DFT results

Formula; Case; Method; Remark; Initial-state In 1s core-level binding energy shift relative to the In average in the defect-free film [eV]; In 1s BE shift (initial state only, same atom, defective minus pristine) [eV]
a-InGaZnO4 cooled at a rate of 3 × 10¹² K/s; "In atom (bonded to 6 O; 2.53 Å from the defect) at interstitial H (charge +1; as a hydroxyl; nearest metals In at 2.5 Å, In at 2.7 Å, In at 2.7 Å, Zn at 2.7 Å and Ga at 2.7 Å)"; r²SCAN; "not checked against measurements; a learned potential made the glass; without the cell's charged background, about 0.2 eV higher per unit of positive charge; with the core hole its sign may differ"; 0.04; 0.39